Calculated properties

| compound | system | method | remark | result |
|---|---|---|---|---|
| a-GeO<sub>2</sub> | one HF molecule | r2SCAN+rVV10 | not checked against measurements; a learned potential made the glass | ΔE<sub>sol</sub> (free gas → lowest-energy site, negative if exothermic, median over 5 cells) -0.70 eV; energy of solution from the free gas into the most stable site, zero-point energy included (negative if bound, median of 5 simulation cells) -0.62 eV |
| a-Al<sub>3</sub>O<sub>3</sub>N | one N2 molecule | r2SCAN on r2SCAN+rVV10 geometries | not checked against measurements; a learned potential made the glass; for the intact gas, which may also react with the glass | ΔE<sub>sol</sub> (free gas → lowest-energy site, negative if exothermic, median over 5 cells) 2.11 eV |
| a-GeS<sub>2</sub> | one Xe atom | r2SCAN on r2SCAN+rVV10 geometries | not checked against measurements; a learned potential made the glass | ΔE<sub>sol</sub> (free gas → lowest-energy site, negative if exothermic, median over 5 cells) 0.19 eV |
| amorphous As2Se3 | one He atom | r2SCAN on r2SCAN+rVV10 geometries | not checked against measurements; a learned potential made the glass | ΔE<sub>sol</sub> (free gas → lowest-energy site, negative if exothermic, median over 5 cells) 0.06 eV |
| amorphous Na2Si2O5 | one N2 molecule | rev-vdW-DF2 on r2SCAN+rVV10 geometries | not checked against measurements; a learned potential made the glass | ΔE<sub>sol</sub> (free gas → lowest-energy site, negative if exothermic, median over 5 cells) 0.07 eV |
| a-Ta<sub>3</sub>N<sub>5</sub> | one N2 molecule | PBE0-D3(BJ) on r2SCAN+rVV10 geometries | not checked against measurements; a learned potential made the glass; for the intact gas, which may also react with the glass | ΔE<sub>sol</sub> (free gas → lowest-energy site, negative if exothermic, median over 5 cells) 1.08 eV |
| a-HfAl<sub>2</sub>O<sub>5</sub> | one Ar atom | r2SCAN+rVV10 | not checked against measurements; a learned potential made the glass; in some cells counted from a lower form of the glass | ΔE<sub>sol</sub> (free gas → lowest-energy site, negative if exothermic, median over 5 cells) 1.44 eV; energy of solution from the free gas into the most stable site, zero-point energy included (negative if bound, median of 5 simulation cells) 1.48 eV |
| amorphous Nb2O5 | one N2 molecule | r2SCAN+rVV10 | not checked against measurements; a learned potential made the glass; in some cells the energy may include a settling of the glass | ΔE<sub>sol</sub> (free gas → lowest-energy site, negative if exothermic, median over 5 cells) -0.24 eV; energy of solution from the free gas into the most stable site, zero-point energy included (negative if bound, median of 5 simulation cells) -0.20 eV |
| borosilicate glass with four B to 15 Si (modelled as Si30B8O72) | one HF molecule | r2SCAN+rVV10 | not checked against measurements; the glass is a bond-switching model | ΔE<sub>sol</sub> (free gas → lowest-energy site, negative if exothermic, median over 5 cells) -0.57 eV; energy of solution from the free gas into the most stable site, zero-point energy included (negative if bound, median of 5 simulation cells) -0.50 eV |
| a-ZrSiO<sub>4</sub> | one H2O molecule | r2SCAN on r2SCAN+rVV10 geometries | not checked against measurements; a learned potential made the glass; for the intact gas, which may also react with the glass | ΔE<sub>sol</sub> (free gas → lowest-energy site, negative if exothermic, median over 5 cells) -1.06 eV |